Computed values

Calculations on InNi2Y2 [Immm] with DFT-r2SCAN (remark: without LO-TO splitting) yield a maximum zone-center phonon frequency (no LO-TO splitting) of 205 cm⁻¹. Calculations on Au2RhLa [I4/mmm] with DFT-PBEsol yield an elastic modulus C13 of 100.6 GPa, an elastic modulus C33 of 178.4 GPa, an elastic modulus C44 of 49.52 GPa and a νH of 0.373. With DFT-r2SCAN, we obtain for zinc blende HgTe (uniaxial strain ∥ [111]: +2%) an energy difference ΔE with respect to the unstrained lattice of 2.274 meV per atom and a longitudinal stress in uniaxial tension (+) or compression (−) of 1.047 GPa. Calculations on GaNaAsH [P3m1] with evGW0@r2SCAN (remark: doubtful: the step to a band edge, which was taken from another method's bands, may not hold here) yield a computed bandgap energy of 2.43 eV. Calculations on ZnRuSr2O6 [C2/m] with DFT-r2SCAN yield a lowest optical phonon frequency at Γ (imaginary shown as negative) of 53.14 cm⁻¹. Calculations on ZnIr2Zr [P4/mmm] (+1.5% biaxial strain parallel to (110)) with DFT-r2SCAN yield an electronic density of states near the Fermi level (within about 0.2 eV) of 0.226 states/eV per atom, an average Fermi velocity of 5.964 10⁵ m/s, an energy difference ΔE with respect to the unstrained lattice of 8.721 meV per atom and an avg. in-plane stress (+ = tension) of 5.976 GPa. Calculations on AlIn2NAs2 [I-4m2] (+0.5% biaxial strain parallel to (001)) with DFT-HSE06 yield a computed smallest valence-to-conduction band gap at the same k-point of 0.152 eV. Calculations on Ni2Ta3 [I4/mmm] with DFT-PBEsol yield an elastic modulus C33 of 293.2 GPa, an elastic modulus C44 of 102.1 GPa and a νH of 0.370. With HISS+SOC, we obtain for Ca3PBrI2 [Pm] (in the unit cell of Cd3PBrI2) a computed bandgap energy of 3.05 eV. Calculations on CaRbH2F [P4/mmm] with N12 yield an orientationally averaged effective hole mass (harmonic average) of 0.883 m_e, a polycrystalline shear modulus in the Voigt-Reuss-Hill approximation of 23.20 GPa, a Young's modulus E in the Hill approximation of 56.02 GPa, an elastic modulus C11 of 54.94 GPa and an elastic modulus C12 of 9.30 GPa. Calculations on ordered Mg0.8Hg0.2O [I4/m] with DFT-PBEsol yield a bulk elastic modulus of 148 GPa. With PBEsol+D3(BJ), we obtain for K4Ba4As3P [P-43m] an average electron effective mass of 0.23 m_e. With DFT-PBEsol, we obtain for PbPtS [Pca2_1] a formation energy from the elements of -0.39 eV atom⁻¹. Calculations on Sn2Au2MgSr [P-3m1] with SevenNet-0 (machine-learned potential) yield an elastic modulus C44 of 9.24 GPa, a νH of 0.400, a vL (polycrystal) of 2.807 km/s, a vt (polycrystal) of 1.144 km/s and a θD from the mean sound velocity of 132.2 K. Calculations on ZnAg2SiS4 [Pc] (+1.5% biaxial strain parallel to (010)) with DFT-r2SCAN (remark: without LO-TO splitting) yield a maximum zone-center phonon frequency (no LO-TO splitting) of 512 cm⁻¹. With r2SCAN+D3(BJ), we obtain for PdNb2S4Se2 [C2/m] an electronic density of states near the Fermi level (within about 0.4 eV) of 0.158 states/eV per atom and a highest Gamma-point phonon wavenumber of the calculated cell of 380.7 cm⁻¹. With DFT (LDA), we obtain for PbBa4O5 [I4] (remark: doubtful: it includes the strain energy of another functional's geometry) a formation energy from the elements of -2.49 eV atom⁻¹. Calculations on ZrHf2SeTe5 [P3m1] (P = 4 GPa) with rVV10 (remark: without LO-TO splitting) yield a maximum zone-center phonon frequency (no LO-TO splitting) of 230 cm⁻¹. Calculations on Bi2SnMg [I-42d] with DFT-r2SCAN (remark: metallic, and in good metals electrons carry most of the heat; the lattice part leaves out scattering by electrons, so may be too high) yield a lowest optical phonon frequency at Γ (imaginary shown as negative) of 27.53 cm⁻¹, a lattice thermal conductivity at 300 K, averaged over x, y and z of 2.959 W/m·K, an in-plane (⊥ c) lattice thermal conductivity at 300 K of 2.846 W/m·K, a phonon thermal conductivity along the c-axis at 300 K of 3.186 W/m·K and an average κL at 300 K (isotopically pure) of 2.978 W/m·K. With HISS, we obtain for Ti3S5Se [P3m1] a computed bandgap energy of 0.88 eV. Calculations on Co2Sn3Pb [Fmm2] (at 6 GPa) with DFT-PBEsol yield an electronic density of states near the Fermi level (within about 0.2 eV) of 0.495 states/eV per atom. Calculations on ordered Mg0.4Zn0.6Se [I4/mmm] with DFT-PBEsol (remark: without LO-TO splitting) yield a maximum zone-center phonon frequency (no LO-TO splitting) of 233 cm⁻¹. Calculations on Mo2GaC [P-6m2] with PET-OMAD-S (machine-learned potential) (remark: without LO-TO splitting) yield a maximum zone-center phonon frequency (no LO-TO splitting) of 662 cm⁻¹. With PET-MAD-S 1.6 (machine-learned potential), we obtain for InGa2AlSb4 [Pmm2] a polycrystalline shear modulus in the Voigt-Reuss-Hill approximation of 25.26 GPa, a Young's modulus E in the Hill approximation of 64.27 GPa, a νH of 0.273, a Vickers hardness (empirical model) of 3.814 GPa, a vL (polycrystal) of 3.932 km/s and a vt (polycrystal) of 2.199 km/s. With DFT-HSE06, we obtain for LiSrP [P-6m2] (+2.4% biaxial strain in the (11-20) plane) an a-axis lattice constant of 4.341 Å, a c of 4.342 Å, a density ρ of 2.991 g cm⁻³, a mean nearest-neighbour distance of 2.738 Å, a minimum first-shell distance around Sr of 3.272 Å and a distance from Sr to its farthest first-shell neighbor of 3.359 Å. Calculations on TaTiC [I4_1md] with DFT-HSE06 yield a formation energy from the elements of -0.72 eV atom⁻¹. Calculations on ordered Mg0.25Hg0.5Zn0.25Se0.25Te0.75 [Cm] with DFT-PBEsol yield a polycrystalline shear modulus in the Voigt-Reuss-Hill approximation of 15.11 GPa, a Young's modulus E in the Hill approximation of 40.61 GPa, a highest Gamma-point phonon wavenumber of the calculated cell of 291.2 cm⁻¹, a ΔE_mix vs. Cm Mg3ZnSeTe3 and Cm Hg3ZnSeTe3 of 1.511 meV per atom, a νH of 0.344 and a vL (polycrystal) of 3.144 km/s. Calculations on FeGaLa2O6 [R-3] with DFT-PBEsol (remark: not the ground state; without LO-TO splitting) yield a maximum zone-center phonon frequency (no LO-TO splitting) of 676 cm⁻¹. With SevenNet-0 (machine-learned potential), we obtain for AgW7 [C2/m] a polycrystalline shear modulus in the Voigt-Reuss-Hill approximation of 39.64 GPa, a Young's modulus E in the Hill approximation of 113.7 GPa, a νH of 0.434, a vL (polycrystal) of 4.372 km/s, a vt (polycrystal) of 1.494 km/s and a θD from the mean sound velocity of 199.5 K. Calculations on SbPO2F6 [P-1] with DFT (LDA) (remark: doubtful: it includes the strain energy of another functional's geometry) yield a formation energy from the elements of -2.49 eV atom⁻¹. Calculations on LaSrBa2O4 [C2/m] with DFT-r2SCAN yield an average bond length from Ba to its 6 closest atoms of 2.794 Å and an average bond length from Sr to its 6 closest atoms of 2.593 Å. With PET-MAD-S 1.6 (machine-learned potential), we obtain for Ba2MgCdZn2Se6 [C2/m] (+1.6% biaxial strain in the (010) plane, other dimensions held) an energy difference ΔE with respect to the unstrained lattice of 3.345 meV per atom and an avg. in-plane stress (+ = tension) of 1.261 GPa.